Calculated properties

Formula; Symmetry; Case; Functional; Remark; Result
monoclinic ZrO2; P2_1/c, No. 14; nearest-neighbor F_O–Ti_Zr pair, minimum-energy configuration at every charge state; HSE06 hybrid DFT; "the supercell may bias an open shell's anisotropy; not checked against measurements"; "algebraically smallest eigenvalue of Pij, the elastic dipole tensor, in the -1 charge state with EF at the valence-band edge (positive if the crystal expands) -2.8 eV; P2 (principal elastic dipole components ordered P1 ≤ P2 ≤ P3, positive = expansive), q = -1, EF = E_VBM -0.5 eV; highest elastic dipole principal value for the defect with charge -1, Fermi level at the top of the valence band (expansion positive) 4.2 eV"
sphalerite (ZnS); -; nearest-neighbor Ag_Zn–V_Zn pair, minimum-energy configuration at every charge state; DD-r2SCAN; not checked against measurements; "algebraically smallest eigenvalue of Pij, the elastic dipole tensor, in the -1 charge state with EF at the valence-band edge (positive if the crystal expands) -5.6 eV; P2 (principal elastic dipole components ordered P1 ≤ P2 ≤ P3, positive = expansive), q = -1, EF = E_VBM 3.9 eV; highest elastic dipole principal value for the defect with charge -1, Fermi level at the top of the valence band (expansion positive) 4.6 eV"
monoclinic HfO2; P21/c; Lu on Hf's site next to interstitial Cu, in its lowest form at each charge; DD-r2SCAN; not checked against measurements; "algebraically smallest eigenvalue of Pij, the elastic dipole tensor, in the +2 charge state with EF at the valence-band edge (positive if the crystal expands) 8.6 eV; P2 (principal elastic dipole components ordered P1 ≤ P2 ≤ P3, positive = expansive), q = +2, EF = E_VBM 14.5 eV; highest elastic dipole principal value for the defect with charge +2, Fermi level at the top of the valence band (expansion positive) 21.4 eV"
zinc-blende GaAs; F-43m, No. 216; N_i, minimum-energy configuration at every charge state; r2SCAN meta-GGA; -; "algebraically smallest eigenvalue of Pij, the elastic dipole tensor, in the -1 charge state with EF at the valence-band edge (positive if the crystal expands) -0.4 eV; P2 (principal elastic dipole components ordered P1 ≤ P2 ≤ P3, positive = expansive), q = -1, EF = E_VBM 4.1 eV; highest elastic dipole principal value for the defect with charge -1, Fermi level at the top of the valence band (expansion positive) 11.2 eV"
B3 AlAs; -; Cr_Al, minimum-energy configuration at every charge state; DD-r2SCAN; not checked against measurements; "algebraically smallest eigenvalue of Pij, the elastic dipole tensor, in the -1 charge state with EF at the valence-band edge (positive if the crystal expands) -0.6 eV; P2 (principal elastic dipole components ordered P1 ≤ P2 ≤ P3, positive = expansive), q = -1, EF = E_VBM 3.8 eV; highest elastic dipole principal value for the defect with charge -1, Fermi level at the top of the valence band (expansion positive) 3.8 eV"
wurtzite BeO; -; nearest-neighbor Li_Be–V_Be pair, minimum-energy configuration at every charge state; r2SCAN meta-GGA; not checked against measurements; "algebraically smallest eigenvalue of Pij, the elastic dipole tensor, in the -1 charge state with EF at the valence-band edge (positive if the crystal expands) 2.6 eV; P2 (principal elastic dipole components ordered P1 ≤ P2 ≤ P3, positive = expansive), q = -1, EF = E_VBM 11.5 eV; highest elastic dipole principal value for the defect with charge -1, Fermi level at the top of the valence band (expansion positive) 16.0 eV"
w-AlN; -; nearest-neighbor Li_Al–Mg_Al pair, minimum-energy configuration at every charge state; DD-r2SCAN; not checked against measurements; "algebraically smallest eigenvalue of Pij, the elastic dipole tensor, in the -1 charge state with EF at the valence-band edge (positive if the crystal expands) 2.8 eV; P2 (principal elastic dipole components ordered P1 ≤ P2 ≤ P3, positive = expansive), q = -1, EF = E_VBM 16.8 eV; highest elastic dipole principal value for the defect with charge -1, Fermi level at the top of the valence band (expansion positive) 20.1 eV"
rock-salt MgO; -; nearest-neighbor C_O–V_O pair, at the energy minimum of the migration path; HSE06 hybrid DFT; "a rival form or path lies close; not checked against measurements"; "algebraically smallest eigenvalue of Pij, the elastic dipole tensor, in the -2 charge state with EF at the valence-band edge (positive if the crystal expands) 17.1 eV; P2 (principal elastic dipole components ordered P1 ≤ P2 ≤ P3, positive = expansive), q = -2, EF = E_VBM 18.7 eV; highest elastic dipole principal value for the defect with charge -2, Fermi level at the top of the valence band (expansion positive) 19.0 eV"